DFT results

RhHf3 (Fm-3m, no. 225), lattice fixed to that of Nb3Rh / PBEsol / near-Fermi-level density of states (DOS, window half-width ≈ 0.2 eV) 1.053 states/eV per atom / mean Fermi velocity ⟨v_F⟩ 4.407 10⁵ m/s / free-carrier plasma energy averaged over all directions 6.368 eV / ⟨ρλ⟩ (orientational average) 6.317 10⁻¹⁶ Ω m²